Task: estimate the BEEF-vdW result for CSi7 (R3m).
Answer: DOS near E_F (about ±0.2 eV) 0.040 states/eV per atom

Q: What does LDA give for PdTl2F6 (Fm-3m)?
A: The average electronic part of the relative permittivity is 3.150, the n_∞ (orientational average) is 1.775 and the double refraction (n_e − n_o) is 0.000.

Task: estimate the MACE-MPA-0 (machine-learned potential) result for half-Heusler CuMgSb.
Answer: ΔE_f -0.27 eV per atom

Q: What does HISS give for In4Al2AsSb5 (P3m1) (+1% biaxial strain in the (0001) plane)?
A: The computed direct gap E_g,dir is 0.546 eV, the energy difference ΔE with respect to the unstrained lattice is 2.325 meV per atom and the avg. in-plane stress (+ = tension) is 1.168 GPa.

Task: estimate the PBEsol result for cobalt phosphoselenide (Pmn2_1).
Answer: DOS near E_F (about ±0.2 eV) 0.090 states/eV per atom, polycrystalline shear modulus in the Voigt-Reuss-Hill approximation 106.6 GPa, Hill-averaged Young's modulus 260.8 GPa, Poisson's ratio (Voigt–Reuss–Hill average) 0.223, longitudinal sound speed in the polycrystalline material 6.798 km s⁻¹ and transverse sound velocity v_t of the polycrystalline aggregate 4.057 km s⁻¹

Task: estimate the r2SCANh+SOC result for Ra2LaBiO6 (C2/m).
Answer: computed direct gap E_g,dir 3.495 eV

Q: What does r2SCAN give for BrCdNSr (R-3m)?
A: The computed band gap is 1.44 eV.

Q: What does vdW-DF3-opt2 give for AuBrRb2 (Fm-3m)?
A: The softest optical mode frequency at q = 0 (negative if unstable) is 57.89 cm^-1.